Formula; Symmetry; Theory; Bulk modulus [GPa]; observed
Y2O3; R-3c; SevenNet-0 (machine-learned potential); 138; Y2O3 (Ia-3): bulk modulus 143 GPa
triclinic Al5Ga3Sb7As; #1; PET-OMat-S+D3(BJ) (machine-learned potential); 54; -
cubic AgCs3Cl4; #221; MACE-MPA-0 (machine-learned potential); 12; -
monoclinic NbTaAgLiO6; #5; SevenNet-0 (machine-learned potential); 74; -
monoclinic Al4Mg; #12; MEAM (force field); 66; -
monoclinic RuOs3P8; #12; DFT-PBEsol; 222; -
trigonal HgCdSeTe; #156; Stillinger-Weber (force field); 47; -
KRbSn2O3; R-3m; DFT (LDA); 34; -
PtNiSi; P3m1; DFT-PBE; 167; -
trigonal AlCuCo; #156; MACE-MPA-0 (machine-learned potential); 137; -
MoSeTe; P63mc; PBE+D3(BJ); 54; -
monoclinic TiCs2BrI2Cl3; #8; PET-MAD-S 1.6+D3(BJ) (machine-learned potential); 13; -